DFT results

trigonal Ba₂Pd (P3̄m1, trigonal) by isotropic Eliashberg theory in PBEsol => isotropic Migdal–Eliashberg critical temperature 0.0 K